[DFT-PBEsol] AlIn2GaO4F4 [Cm] (remark: doubtful: the cell and its end members may not have kept one structure): energy of mixing ΔE_mix (reference states: AlGa3O4F4 and AlIn3O4F4, both in space group P3m1) = 23.63 meV atom⁻¹